With r2SCAN ΔSCF on r2SCAN+rVV10 geometries, we obtain for a Si atom (in F3Si; bonded to 3 F, and to Ta of the surface) of reacted SiF4 (split into F3Si (on Ta) and F (on Ta)) on pristine Ta(110) (coverage 0.81 per nm²) (remark: not checked against measurements; other products may be lower) a core-level Si 2p3/2 binding-energy shift (relative to Si bonded to 4 F in gaseous SiF4, after adding the adsorbate-free surface's work function) of -5.25 eV, an initial-state part of the Si 2p3/2 shift (relative to Si bonded to 4 F in gaseous SiF4, after adding the adsorbate-free surface's work function) of -0.93 eV and a final-state (screening) part of the Si 2p3/2 shift (relative to Si bonded to 4 F in gaseous SiF4, after adding the adsorbate-free surface's work function) of -4.32 eV. With PBEsol ΔSCF on r2SCAN+rVV10 geometries, we obtain for a Si atom (bonded to 2 H and 2 N, and to N of the surface) of intact adsorbed SiH2(NHtBu)2 on bare β-Si3N4(0001) (coverage 0.67 per nm²) (remark: not checked against measurements; the surface is metastable, as it has a lower form; partly dissociated, with a bond stretched by over 18%; at best metastable, as a reacted form is lower) a core-level Si 2p3/2 binding-energy shift (relative to Si bonded to 2 H and 2 N in gaseous SiH2(NHtBu)2) of 0.39 eV. With r2SCAN ΔSCF on r2SCAN+rVV10 geometries, we obtain for a Si atom (bonded to 2 H and N, and to 2 O of the surface) of intact adsorbed SiH3(NiPr2) on hydroxylated monoclinic ZrO2(-111) surface (4.5 bridging OH/nm²) (coverage 0.75 per nm²) (remark: not checked against measurements; a bond of the surface opens) a core-level Si 2p3/2 binding-energy shift (relative to Si bonded to 3 H and N in gaseous SiH3(NiPr2)) of -0.93 eV, an initial-state part of the Si 2p3/2 shift (relative to Si bonded to 3 H and N in gaseous SiH3(NiPr2)) of 0.66 eV and a final-state (screening) part of the Si 2p3/2 shift (relative to Si bonded to 3 H and N in gaseous SiH3(NiPr2)) of -1.59 eV. With r2SCAN ΔSCF on r2SCAN+rVV10 geometries, we obtain for a Si atom (in CH5OSi; bonded to H, O and C, and to O of the surface) of the adsorbed product of the step O-SiHMe(OEt)* + H2O → O-SiHMe(OH)* + EtOH (earlier: SiHMe(OEt)2 binds at O-H and loses OEt as EtOH) on am-SiO2 with a surface OH concentration of 4.1 per nm² (coverage 0.69 per nm²) (remark: not checked against measurements; one small patch, and a learned potential made the glass; the surface is metastable, as it has a lower form; the product may have lower forms) a core-level Si 2p3/2 binding-energy shift (relative to Si bonded to H, 2 O and C in gaseous SiHMe(OEt)2) of 0.73 eV, an initial-state part of the Si 2p3/2 shift (relative to Si bonded to H, 2 O and C in gaseous SiHMe(OEt)2) of 1.21 eV and a final-state (screening) part of the Si 2p3/2 shift (relative to Si bonded to H, 2 O and C in gaseous SiHMe(OEt)2) of -0.48 eV.